Calculated properties

Task: estimate the LAK with a full core hole on r2SCAN geometries result for an O atom (neighbours Ga at 1.82 Å (which has 4 O), Zn at 2.04 Å (4 O), In at 2.07 Å (5 O)) in a-In–Ga–Zn–O with cation ratio In:Ga:Zn = 1:3:2 (quenched sample no. 7, free of defects, convolved with a 1 eV broadening function, energies calibrated on the observed peak of ZnO) (remark: such values missed their lab check; a learned potential made the glass).
Answer: photon energy at which the O K-edge absorption cross section first reaches 0.25 Mb 531.60 eV, spectral centroid E<sub>c</sub> of the oxygen K-edge absorption in the range 528 to 548 eV 538.56 eV, O K-edge XAS peak position (1st of 4 peaks) 533.0 eV, O K-edge NEXAFS peak energy (2nd peak out of 4) 537.0 eV, position of the 3rd of 4 oxygen K-edge X-ray absorption peaks 539.6 eV and oxygen K-edge absorption peak energy (4th of 4 peaks) 546.1 eV

Q: What does LAK with a full core hole on r2SCAN geometries give for an O atom (of a hydroxyl; neighbours Zn at 2.14 Å (which has 5 O), In at 2.18 Å (5 O), In at 2.36 Å (6 O), In at 2.50 Å (6 O); H at 0.978 Å; 0.98 Å from the defect) at interstitial H (charge +1; as a hydroxyl; nearest metals In at 2.3 Å, In at 2.5 Å, In at 2.6 Å, Zn at 2.7 Å and In at 2.8 Å) in a-In–Ga–Zn–O with cation ratio In:Ga:Zn = 3:2:1 (1 eV smearing, energy calibration from the experimental ZnO peak position) (remark: such values missed their lab check; a learned potential made the glass)?
A: The photon energy at which the O K-edge absorption cross section first reaches 0.25 Mb is 533.56 eV, the spectral centroid E<sub>c</sub> of the oxygen K-edge absorption in the range 528 to 548 eV is 539.52 eV, the O K-edge XAS peak position (1st of 3 peaks) is 537.9 eV, the O K-edge NEXAFS peak energy (2nd peak out of 3) is 541.1 eV and the position of the 3rd of 3 oxygen K-edge X-ray absorption peaks is 546.2 eV.

Task: estimate the r2SCAN with half a core hole result for an O atom (neighbours Ga at 1.87 Å (which has 4 O), Zn at 1.90 Å (4 O), Zn at 2.03 Å (4 O); 3.64 Å from the defect) at an O vacancy (charge 0; the missing O was bonded to 1 Ga and 2 Zn; nearest metals Zn at 1.3 Å, Ga at 1.6 Å, Zn at 2.2 Å, Zn at 3.4 Å and Ga at 3.4 Å) in amorphous gallium zinc oxide with an atomic Ga:Zn ratio of 1:2 (1 eV smearing, energy calibration from the experimental ZnO peak position) (remark: such values missed their lab check; a learned potential made the glass).
Answer: photon energy at which the O K-edge absorption cross section first reaches 0.25 Mb 532.02 eV, spectral centroid E<sub>c</sub> of the oxygen K-edge absorption in the range 528 to 548 eV 538.75 eV, O K-edge XAS peak position (1st of 3 peaks) 534.4 eV, O K-edge NEXAFS peak energy (2nd peak out of 3) 537.0 eV and position of the 3rd of 3 oxygen K-edge X-ray absorption peaks 540.9 eV

Q: What does r2SCAN with half a core hole give for an O atom (neighbours Ga at 1.87 Å (which has 4 O), Zn at 1.95 Å (4 O), Zn at 2.24 Å (5 O), In at 2.26 Å (6 O); 2.58 Å from the defect) at an O vacancy (charge +2; the missing O was bonded to 1 In, 1 Ga and 2 Zn; nearest metals Zn at 2.2 Å, Zn at 2.4 Å, Ga at 2.5 Å, In at 2.6 Å and Ga at 3.5 Å) in InGaZnO<sub>4</sub> (amorphous) (1 eV smearing, energy calibration from the experimental ZnO peak position) (remark: such values missed their lab check; a learned potential made the glass)?
A: The photon energy at which the O K-edge absorption cross section first reaches 0.25 Mb is 532.37 eV, the spectral centroid E<sub>c</sub> of the oxygen K-edge absorption in the range 528 to 548 eV is 538.62 eV, the O K-edge XAS peak position (1st of 3 peaks) is 534.1 eV, the O K-edge NEXAFS peak energy (2nd peak out of 3) is 539.4 eV and the position of the 3rd of 3 oxygen K-edge X-ray absorption peaks is 544.8 eV.

Q: What does r2SCAN with a full core hole give for an O atom (neighbours Ga at 1.88 Å (which has 5 O), In at 2.03 Å (4 O), In at 2.28 Å (6 O), In at 2.31 Å (6 O); 3.87 Å from the defect) at an O vacancy (charge +2; the missing O was bonded to 2 In and 1 Ga; nearest metals Ga at 2.0 Å, In at 2.0 Å, In at 2.5 Å, In at 3.4 Å and In at 3.4 Å) in amorphous indium gallium oxide with an atomic In:Ga ratio of 2:1 (1 eV smearing, energy calibration from the experimental ZnO peak position) (remark: such values missed their lab check; a learned potential made the glass)?
A: The photon energy at which the O K-edge absorption cross section first reaches 0.25 Mb is 531.62 eV, the spectral centroid E<sub>c</sub> of the oxygen K-edge absorption in the range 528 to 548 eV is 538.62 eV, the O K-edge XAS peak position (1st of 4 peaks) is 534.2 eV, the O K-edge NEXAFS peak energy (2nd peak out of 4) is 535.7 eV, the position of the 3rd of 4 oxygen K-edge X-ray absorption peaks is 538.2 eV and the oxygen K-edge absorption peak energy (4th of 4 peaks) is 541.8 eV.

Q: What does r2SCAN with a full core hole give for the mean spectrum of 8 random O atoms in amorphous indium gallium oxide with an atomic In:Ga ratio of 1:1 (quenched sample no. 8, free of defects, convolved with a 1 eV broadening function, energies calibrated on the observed peak of ZnO) (remark: such values missed their lab check; a learned potential made the glass)?
A: The photon energy at which the O K-edge absorption cross section first reaches 0.25 Mb is 532.36 eV, the spectral centroid E<sub>c</sub> of the oxygen K-edge absorption in the range 528 to 548 eV is 538.63 eV, the O K-edge XAS peak position (1st of 2 peaks) is 534.5 eV and the O K-edge NEXAFS peak energy (2nd peak out of 2) is 537.9 eV.

Q: What does r2SCAN with a full core hole give for an O atom (neighbours Ga at 1.87 Å (which has 5 O), Zn at 1.93 Å (4 O), Zn at 2.00 Å (3 O); 3.2 Å from the defect) at an O vacancy (charge 0; the missing O was bonded to 1 Ga and 3 Zn; nearest metals Zn at 1.6 Å, Zn at 1.6 Å, Zn at 1.9 Å, Ga at 2.2 Å and Ga at 3.2 Å) in amorphous gallium zinc oxide with an atomic Ga:Zn ratio of 1:1 (1 eV smearing, energy calibration from the experimental ZnO peak position) (remark: such values missed their lab check; a learned potential made the glass)?
A: The photon energy at which the O K-edge absorption cross section first reaches 0.25 Mb is 531.88 eV, the spectral centroid E<sub>c</sub> of the oxygen K-edge absorption in the range 528 to 548 eV is 538.66 eV, the O K-edge XAS peak position (1st of 3 peaks) is 533.2 eV, the O K-edge NEXAFS peak energy (2nd peak out of 3) is 534.7 eV and the position of the 3rd of 3 oxygen K-edge X-ray absorption peaks is 546.8 eV.

Task: estimate the r2SCAN with a full core hole result for an O atom (neighbours Ga at 1.85 Å (which has 4 O), In at 2.10 Å (6 O), In at 2.12 Å (5 O)) in a-In–Ga–Zn–O with cation ratio In:Ga:Zn = 2:3:1 (quenched sample no. 4, free of defects, convolved with a 1 eV broadening function, energies calibrated on the observed peak of ZnO) (remark: such values missed their lab check; a learned potential made the glass).
Answer: photon energy at which the O K-edge absorption cross section first reaches 0.25 Mb 531.76 eV, spectral centroid E<sub>c</sub> of the oxygen K-edge absorption in the range 528 to 548 eV 538.54 eV, O K-edge XAS peak position (1st of 4 peaks) 533.1 eV, O K-edge NEXAFS peak energy (2nd peak out of 4) 535.0 eV, position of the 3rd of 4 oxygen K-edge X-ray absorption peaks 538.0 eV and oxygen K-edge absorption peak energy (4th of 4 peaks) 544.9 eV